DFT results

Ag₄Al₃ (No. 146), Va_{Ag}× defect (site 1 of 2), Ag-rich environment, 28 atoms per supercell
functional: DFT-r2SCAN
ΔE_f: 0.56 eV

TaPO₅ (No. 129), Va_{Ta}× defect, 28-atom host supercell, chemical potentials taken from the elemental phases
functional: DFT-PBEsol
ΔE_f: 19.34 eV

In₃Al₃N₄P₂ (No. 1), Va_{N}× defect (next to 1 Al), 24-atom host supercell, chemical potentials taken from the elemental phases
functional: LAK
remark: doubtful: it includes the strain energy of another functional's geometry
ΔE_f: 2.82 eV

SrCa2WN4 (Pmn21), neutral N vacancy (site 1 of 3), 32-atom cell, from the pure elements
functional: DFT (LDA)
remark: doubtful: it includes the strain energy of another functional's geometry
ΔE_f: 3.97 eV

In₈P₅As₂Sb (No. 38), Sb_{In}× defect (site 2 of 4), 32-atom host supercell, chemical potentials taken from the elemental phases
functional: DFT-HSE06
remark: doubtful: it includes the strain energy of another functional's geometry
ΔE_f: 2.35 eV

BaAu₂GaSi (No. 129), Va_{Ga}× defect, 30-atom host supercell, chemical potentials taken from the elemental phases
functional: PET-MAD-S 1.6 (machine-learned potential)
ΔE_f: 0.95 eV

CsSn₂Br₅ (No. 69), Brᵢ× defect, 32-atom host supercell, chemical potentials taken from the elemental phases
functional: DFT-HSE06
remark: doubtful: it includes the strain energy of another functional's geometry
ΔE_f: 1.32 eV

Sr₂Mg₃GaSn₄ (No. 115), Sr_{Mg}× defect (5-fold site), 30-atom host supercell, chemical potentials taken from the elemental phases
functional: DFT-PBEsol
ΔE_f: 0.57 eV